RPBE on rescaled r2SCAN geometries gives an unsupported 1.24-nm-thick nanosheet with (111) faces, made of cubic Cu [Fm-3m, cubic] (d = 6 ML, current parallel to [1-21], T = 300 K) (remark: not checked against measurements) a ballistic conductance per unit width of 17.5 G₀/nm, a ballistic Landauer conductance per cross-sectional area G/A of 1.07 ×10¹⁵ S/m², a Sharvin conductance per unit area relative to the bulk value of 0.994 and a conductivity normalised by its bulk value at the same constant τ of 0.983.
RPBE on rescaled r2SCAN geometries gives an unsupported 3.03-nm-thick nanosheet with (110) faces, made of cubic Al3Sc [Pm-3m, cubic] (conduction along [001] at 300 K, 21 layers of atoms, each face ending in aluminum) (remark: not checked against measurements) a ballistic conductance per width G/W at -0.2 eV relative to the Fermi level of 20.9 G₀/nm, a ballistic conductance per width G/W at -0.1 eV relative to the Fermi level of 21.8 G₀/nm, a ballistic conductance per width G/W at +0.1 eV relative to the Fermi level of 18.1 G₀/nm and a ballistic conductance per width G/W at +0.2 eV relative to the Fermi level of 18.0 G₀/nm.
r2SCAN gives an unsupported 0.73-nm-thick nanosheet with (111) faces, made of cubic Mo [Im-3m, cubic] (d = 8 ML, current parallel to [1-21], T = 300 K) (remark: not checked against measurements) a ballistic conductance per width G/W at -0.2 eV relative to the Fermi level of 7.23 G₀/nm, a ballistic conductance per width G/W at -0.1 eV relative to the Fermi level of 7.05 G₀/nm, a ballistic conductance per width G/W at +0.1 eV relative to the Fermi level of 4.92 G₀/nm and a ballistic conductance per width G/W at +0.2 eV relative to the Fermi level of 4.54 G₀/nm.
RPBE on rescaled r2SCAN geometries predicts that an unsupported 1.84-nm-thick nanosheet with (111) faces, made of cubic CoSi2 [Fm-3m, cubic] (18 atomic layers thick, terminated on each side by Si 0.77 Å above the next Co plane before relaxation, ordered top-side H adsorption at 8.2×10¹⁴ atoms/cm², [10-1] transport at 300 K) (remark: not checked against measurements) has a ballistic conductance per unit width of 16.0 G₀/nm, a ballistic Landauer conductance per cross-sectional area G/A of 0.665 ×10¹⁵ S/m², a Sharvin conductance per unit area relative to the bulk value of 0.849, a conductivity normalised by its bulk value at the same constant τ of 0.660 and a ballistic conductance normalized to the clean-film value in the same crystallographic direction of 0.835.
RPBE on rescaled r2SCAN geometries predicts that an unsupported 0.45-nm-thick nanosheet with (100) faces, made of cubic RuAl [Pm-3m, cubic] (conduction along [011] at 300 K, 3 layers of atoms, each face ending in aluminum) (remark: not checked against measurements) has a ballistic conductance per unit width of 3.22 G₀/nm, a ballistic Landauer conductance per cross-sectional area G/A of 0.550 ×10¹⁵ S/m², a Sharvin conductance per unit area relative to the bulk value of 0.414, a conductivity normalised by its bulk value at the same constant τ of 0.359 and a majority-spin fraction of the ballistic conductance of 75 %.
RPBE on rescaled r2SCAN geometries predicts that an unsupported 1.71-nm-thick nanosheet with (0001) faces, made of hexagonal Ru [P63/mmc, hexagonal] (d = 8 ML, current parallel to [11-20], T = 300 K) (remark: not checked against measurements) has a ballistic conductance per unit width of 33.1 G₀/nm, a ballistic Landauer conductance per cross-sectional area G/A of 1.49 ×10¹⁵ S/m², a Sharvin conductance per unit area relative to the bulk value of 1.04 and a conductivity normalised by its bulk value at the same constant τ of 0.893.
RPBE on rescaled r2SCAN geometries gives an unsupported 1.12-nm-thick nanosheet with (10-10) faces, made of hexagonal MoP [P-6m2, hexagonal] (asymmetric slab of 8 atomic layers, ordered F adlayer of 9.7 atoms/nm² on the P-terminated top surface, T = 300 K, transport along [0001]) (remark: not checked against measurements) a ballistic conductance per unit width of 7.49 G₀/nm, a ballistic Landauer conductance per cross-sectional area G/A of 0.515 ×10¹⁵ S/m², a Sharvin conductance per unit area relative to the bulk value of 0.699, a conductivity normalised by its bulk value at the same constant τ of 0.407 and a ballistic conductance normalized to the clean-film value in the same crystallographic direction of 0.888.
r2SCAN on rescaled PBEsol geometries gives an unsupported 2.99-nm-thick nanosheet with (110) faces, made of cubic CoAl [Pm-3m, cubic] (d = 15 ML, current parallel to [1-10], T = 300 K) (remark: not checked against measurements) a ballistic conductance per unit width of 12.8 G₀/nm, a ballistic Landauer conductance per cross-sectional area G/A of 0.332 ×10¹⁵ S/m², a Sharvin conductance per unit area relative to the bulk value of 0.875 and a conductivity normalised by its bulk value at the same constant τ of 0.720.
PBEsol + non-self-consistent spin-orbit coupling on rescaled r2SCAN geometries gives an unsupported 2.2-nm-thick nanosheet with (111) faces, made of cubic Rh [Fm-3m, cubic] (d = 10 ML, current parallel to [1-21], T = 300 K) (remark: not checked against measurements; functionals differ widely on its moments) a ballistic conductance per width G/W at -0.2 eV relative to the Fermi level of 52.6 G₀/nm, a ballistic conductance per width G/W at -0.1 eV relative to the Fermi level of 51.9 G₀/nm, a ballistic conductance per width G/W at +0.1 eV relative to the Fermi level of 49.8 G₀/nm and a ballistic conductance per width G/W at +0.2 eV relative to the Fermi level of 49.8 G₀/nm.
r2SCAN predicts that a free-standing 0.44 nm thick (111) film of Ir [Fm-3m] (2 atomic layers, 300 K, current along [1-21]) (remark: not checked against measurements) has a ballistic conductance per width G/W at -0.2 eV relative to the Fermi level of 12.4 G₀/nm, a ballistic conductance per width G/W at -0.1 eV relative to the Fermi level of 11.9 G₀/nm, a ballistic conductance per width G/W at +0.1 eV relative to the Fermi level of 12.2 G₀/nm and a ballistic conductance per width G/W at +0.2 eV relative to the Fermi level of 11.3 G₀/nm.
PBEsol on rescaled r2SCAN geometries gives an unsupported 0.61-nm-thick nanosheet with (110) faces, made of cubic NiAl [Pm-3m, cubic] (d = 3 ML, current parallel to [1-10], T = 300 K) (remark: not checked against measurements) a ballistic conductance per unit width of 6.92 G₀/nm, a ballistic Landauer conductance per cross-sectional area G/A of 0.882 ×10¹⁵ S/m², a Sharvin conductance per unit area relative to the bulk value of 0.856 and a conductivity normalised by its bulk value at the same constant τ of 0.812.
PBEsol on rescaled r2SCAN geometries gives an unsupported 0.23-nm-thick nanosheet with (111) faces, made of cubic Al [Fm-3m, cubic] (1 atom thick, at 300 K, current in the [10-1] direction) (remark: not checked against measurements) a ballistic conductance per width G/W at -0.2 eV relative to the Fermi level of 6.12 G₀/nm, a ballistic conductance per width G/W at -0.1 eV relative to the Fermi level of 6.38 G₀/nm, a ballistic conductance per width G/W at +0.1 eV relative to the Fermi level of 6.42 G₀/nm and a ballistic conductance per width G/W at +0.2 eV relative to the Fermi level of 6.35 G₀/nm.
PBEsol on rescaled r2SCAN geometries gives an unsupported 1.12-nm-thick nanosheet with (101) faces, made of tetragonal CuAl2 [I4/mcm, tetragonal] (18-atomic-layer slab, both surfaces Al-terminated, unrelaxed spacing of 0.34 Å to the subsurface Cu layer, T = 300 K, transport along [1-1-1]) (remark: not checked against measurements; partly reconstructed from the ideal cut) a ballistic conductance per width G/W at -0.2 eV relative to the Fermi level of 8.92 G₀/nm, a ballistic conductance per width G/W at -0.1 eV relative to the Fermi level of 8.32 G₀/nm, a ballistic conductance per width G/W at +0.1 eV relative to the Fermi level of 8.78 G₀/nm and a ballistic conductance per width G/W at +0.2 eV relative to the Fermi level of 9.07 G₀/nm.
r2SCAN predicts that an unsupported 0.44-nm-thick nanosheet with (100) faces, made of cubic CoSi [P213, cubic] (8-atomic-layer slab, Co/Si termination on both sides, each cleaved 1.32 Å above the next Co/Si layer, in-plane current along the more conductive <100> direction at 300 K) (remark: not checked against measurements; magnetic here, unlike the bulk, perhaps spuriously; functionals differ widely on its moments) has a ballistic conductance per width G/W at -0.2 eV relative to the Fermi level of 1.35 G₀/nm, a ballistic conductance per width G/W at -0.1 eV relative to the Fermi level of 1.47 G₀/nm, a ballistic conductance per width G/W at +0.1 eV relative to the Fermi level of 1.68 G₀/nm and a ballistic conductance per width G/W at +0.2 eV relative to the Fermi level of 2.43 G₀/nm.